Calculated properties

| formula | symmetry | system | method | remark | result |
|---|---|---|---|---|---|
| HgMnSSe | Cm | - | r2SCAN | not the ground state | magnetic moment 1.25 μB/atom |
| RhZr₂Mg | P4mm | at 6 GPa | r2SCAN | - | density of electronic states g(E) within roughly 0.2 eV on either side of the Fermi level 0.435 states/eV per atom; mean carrier speed at the Fermi energy 4.402 10⁵ m/s |
| AuKBr₂ | P6₃/mmc | on the lattice of KAuCl2 | PET-MAD-S 1.6 (machine-learned potential) | without LO-TO splitting | ω_max(Γ) 278 1/cm |
| 1T-SnSSe | - | - | PBEsol on HSE06 bands + SOC | - | orientation-averaged electron mobility at 300 K 66.81 cm²/Vs; basal-plane electron mobility at 300 K 75.47 cm²/Vs; mobility of electrons parallel to the c axis at T = 300 K 49.49 cm²/Vs; μe along the stress axis at 300 K 75.47 cm²/Vs; μn (⊥ stress, avg., 300 K) 62.48 cm²/Vs; isotropically averaged hole mobility (T = 300 K) 25.14 cm²/Vs |
| Bi₂BeK₂Cs₂ | R3m | - | PBEsol | doubtful | average electronic part of the relative permittivity 5.614; directionally averaged long-wavelength refractive index 2.369 |
| ordered Ta₀.₅Nb₀.₅W₅ | P1̄ | - | TM | - | density of electronic states g(E) within roughly 0.4 eV on either side of the Fermi level 0.385 states/eV per atom |
| GaInMgTe₂S₂ | P1 | - | HSE06 | - | computed Eg^dir 2.263 eV |
| ordered Cd₀.₂₅Hg₀.₇₅Se₀.₅S₀.₂₅Te₀.₂₅ | Cm | - | PET-OMAD-S (machine-learned potential) | without LO-TO splitting | ω_max(Γ) 243 1/cm |